Within r2SCAN+rVV10 with HSE06 band edges, P63mc BeO(10-10) on P-3m1 Mg3Sb2(0001), fit 2 is found to have a VBO (BeO − Mg3Sb2) of -4.94 eV and a CBO (BeO − Mg3Sb2) of 4.14 eV.